First-principles data

formula & space group & system & method & remark & result \\
\hline
yttrium aluminum nitride (Y₆Al₂N) & #225 & - & PET-MAD-S 1.6 (machine-learned potential) & without LO-TO splitting & ω_max(Γ) 441 cm^-1 \\
Pt3Cu2Al10 & I4/mmm & neutral H interstitial, 30-atom cell, from the pure elements & MACE-MPA-0 (machine-learned potential) & - & formation enthalpy 0.51 eV \\
intermetallic Mn₅Fe & #187 & - & DFT-r2SCAN & - & electronic DOS in a window of about ±0.4 eV centered on the Fermi energy 0.990 states/eV per atom \\
tantalum niobium silicide (Ta₂NbSi₂) & #127 & Nb-site W (W(Nb)), 1 in 6 & PET-OMat-S (machine-learned potential) & - & ΔE_sub 0.81 eV \\